Formula & Space group & experimental value & Functional & Result \\
\hline
BaAlCr2O8 & P1 & - & DFT-HSE06 & sizes of the largest moments within atomic spheres (Cr) 0.75 μB \\
CdZnO2 & Pc & - & DFT-r2SCAN & hole mass (along c) 0.84 m_e; hole mass (along b) 1.3 m_e \\
Ba2CuAl & R3m & - & r2SCAN+rVV10 & quadrupole coupling size (Al) 3.36 MHz; highest NQR line (Al) 1.01 MHz \\
Cs3HI2 & P-3m1 & - & r2SCAN+rVV10 & nearest neighbours (Cs–H) 3.32 Å; nearest neighbours (Cs–I) 3.79 Å \\
ZrTa3Ru4 & Pmmm & - & DFT-r2SCAN & permittivity at 633 nm (ε1) 10; permittivity at 633 nm (ε2) 17 \\
Sc10Sn3Sb3 & P-62m & - & DFT-r2SCAN & electrons per atom (filled shells, Sb 5s) 1.5; band centre from the Fermi level (filled shells, Sb 5s) -10.23 eV; electrons per atom (filled shells, Sb 5p) 3.9; band centre from the Fermi level (filled shells, Sb 5p) -3.47 eV \\
CaBiCrO5 & P21/c & - & r2SCAN+U & volume 15.9 Å³/atom \\
WO3 (tungsten trioxide) & R-3c & WO3 (P21/c): electron mass 0.9 m_e (298 K, approximate value) & DFT-r2SCAN & electron mass (in the ab plane) 0.32 m_e; electron mass (along c) 0.29 m_e \\